Calculated properties

## rock-salt lead selenide (Fm-3m)
hybrid DFT (HSE06) results
calculated largest energy gap near the Fermi level: 0.801 eV
calculated energy gap between occupied and unoccupied states: 0.801 eV
observed: band gap 0.27 eV (cubic, 300 K)